First-principles data

Ti6SnGePt in P-6 / PET-OMat-S (machine-learned potential) / formation enthalpy -0.53 eV per atom
Pd-Pt-Cu-Al compound PdPtCuAl in Fmmm / HSE06 / formation enthalpy -0.81 eV per atom
WN2 in P6422 / PET-MAD-S 1.6+D3(BJ) (machine-learned potential) / formation enthalpy -0.27 eV per atom
GaTeSiAs in P3m1, sheet, 1 layer / GAM (remark: doubtful: it includes the strain energy of another functional's geometry) / formation enthalpy -0.06 eV per atom
Rh-Ru compound Rh3Ru5 in P2/m / PBEsol / formation enthalpy 0.06 eV per atom
indium bismuth telluride InBi2Te4 in R-3m, 2D form, 1-layer-thick film / rVV10 / formation enthalpy -0.16 eV per atom
In2CuAu3Sn3 in P3m1 / PET-MAD-S 1.6 (machine-learned potential) / formation enthalpy -0.13 eV per atom
Sc2CoSiGe in C2/m / SevenNet-0 (machine-learned potential) / formation enthalpy -0.88 eV per atom